Simulation summary

Within transition-state theory on r²SCAN+rVV10, a single Ru adatom on Cu(111) with Pb in a quarter of its top layer (remark: not checked against measurements; the adatom is metastable, as it's lower once it enters or rearranges the surface; functionals disagree on its spin; the added element's arrangement is assumed) is found to have a per-path rate constant for hopping in the lowest-barrier direction at 25 °C of 0.91 s⁻¹, a per-path rate constant for hopping in the lowest-barrier direction at 100 °C of 290 s⁻¹, a per-path rate constant for hopping in the lowest-barrier direction at 250 °C of 210000 s⁻¹ and a per-path rate constant for hopping in the lowest-barrier direction at 400 °C of 8.1e+06 s⁻¹.
Within transition-state theory on RPBE with r²SCAN+rVV10's prefactor, a single Cu adatom on one layer of pseudomorphic Au on Ru(0001) (remark: not checked against measurements; the added element's arrangement is assumed; only a scale, as the barrier is under 3 kT) is found to have a per-path rate constant for hopping in the lowest-barrier direction at 25 °C of 3.4e+11 s⁻¹, a per-path rate constant for hopping in the lowest-barrier direction at 100 °C of 4.9e+11 s⁻¹, a per-path rate constant for hopping in the lowest-barrier direction at 250 °C of 7.4e+11 s⁻¹ and a per-path rate constant for hopping in the lowest-barrier direction at 400 °C of 9.4e+11 s⁻¹.
Within transition-state theory on RPBE with PBEsol's prefactor, a single Rh adatom on Rh(111) with 25% of the surface-layer atoms replaced by Pd (remark: not checked against measurements; functionals disagree on its spin; the added element's arrangement is assumed) is found to have a per-path rate constant for hopping in the lowest-barrier direction at 25 °C of 17000 s⁻¹, a per-path rate constant for hopping in the lowest-barrier direction at 100 °C of 730000 s⁻¹, a per-path rate constant for hopping in the lowest-barrier direction at 250 °C of 5.3e+07 s⁻¹ and a per-path rate constant for hopping in the lowest-barrier direction at 400 °C of 5.8e+08 s⁻¹.
Within transition-state theory on RPBE, one Ru adatom on 0.25 ML O/Co(0001) (remark: not checked against measurements; functionals disagree on its spin; the added element's arrangement is assumed; the prefactor is assumed, and may be tenfold off) is found to have a per-path rate constant for hopping in the lowest-barrier direction at 25 °C of 6.4e+08 s⁻¹, a per-path rate constant for hopping in the lowest-barrier direction at 100 °C of 5e+09 s⁻¹, a per-path rate constant for hopping in the lowest-barrier direction at 250 °C of 5.8e+10 s⁻¹ and a per-path rate constant for hopping in the lowest-barrier direction at 400 °C of 2.4e+11 s⁻¹.
Within transition-state theory on r²SCAN+rVV10 with PBEsol's prefactor, a single Mo adatom on Mo(110) with 25% of the surface-layer atoms replaced by Cr (remark: not checked against measurements; the added element's arrangement is assumed) is found to have a per-path rate constant for hopping in the lowest-barrier direction at 25 °C of 0.025 s⁻¹, a per-path rate constant for hopping in the lowest-barrier direction at 100 °C of 16 s⁻¹, a per-path rate constant for hopping in the lowest-barrier direction at 250 °C of 24000 s⁻¹ and a per-path rate constant for hopping in the lowest-barrier direction at 400 °C of 1.4e+06 s⁻¹.
a single Mo adatom on Ta(110) with Ni in a quarter of its top layer was studied in transition-state theory on r²SCAN+rVV10 with PBEsol's prefactor (remark: not checked against measurements; the slab's magnetism may be an artefact; the added element's arrangement is assumed), where its per-path rate constant for hopping in the lowest-barrier direction at 25 °C equals 9.8e-16 s⁻¹, its per-path rate constant for hopping in the lowest-barrier direction at 100 °C equals 3.5e-10 s⁻¹, its per-path rate constant for hopping in the lowest-barrier direction at 250 °C equals 0.00076 s⁻¹ and its per-path rate constant for hopping in the lowest-barrier direction at 400 °C equals 2.5 s⁻¹.
Within transition-state theory on PBEsol with r²SCAN+rVV10's prefactor, Mo adatom on Mo(1 ML)/W(110), pseudomorphic (remark: not checked against measurements; the added element's arrangement is assumed) is found to have a per-path rate constant for hopping in the lowest-barrier direction at 25 °C of 40 s⁻¹, a per-path rate constant for hopping in the lowest-barrier direction at 100 °C of 5600 s⁻¹, a per-path rate constant for hopping in the lowest-barrier direction at 250 °C of 1.6e+06 s⁻¹ and a per-path rate constant for hopping in the lowest-barrier direction at 400 °C of 3.6e+07 s⁻¹.
Within transition-state theory on PBEsol with r²SCAN+rVV10's prefactor, a single Ru adatom on Ir(111) (remark: the same calculation in r2SCAN+rVV10 missed its lab check on barriers; functionals disagree on its spin) is found to have a per-path rate constant for hopping in the lowest-barrier direction at 25 °C of 2.3e+06 s⁻¹, a per-path rate constant for hopping in the lowest-barrier direction at 100 °C of 3.7e+07 s⁻¹, a per-path rate constant for hopping in the lowest-barrier direction at 250 °C of 8.8e+08 s⁻¹ and a per-path rate constant for hopping in the lowest-barrier direction at 400 °C of 5e+09 s⁻¹.
an isolated Al atom on 2×1-reconstructed Si(100) with each dimer atom capped by one H was studied in transition-state theory on PBEsol with r²SCAN+rVV10's prefactor (remark: the same calculation in r2SCAN+rVV10 missed its lab check on barriers), where its per-path rate constant for hopping in the lowest-barrier direction at 25 °C equals 5.7e+10 s⁻¹ and its per-path rate constant for hopping in the lowest-barrier direction at 100 °C equals 1.2e+11 s⁻¹.
Within transition-state theory on r²SCAN+rVV10, a single Os adatom on Os(0001) (remark: this method missed its lab check on barriers) is found to have a per-path rate constant for hopping in the lowest-barrier direction at 25 °C of 0.58 s⁻¹, a per-path rate constant for hopping in the lowest-barrier direction at 100 °C of 220 s⁻¹, a per-path rate constant for hopping in the lowest-barrier direction at 250 °C of 180000 s⁻¹ and a per-path rate constant for hopping in the lowest-barrier direction at 400 °C of 7.8e+06 s⁻¹.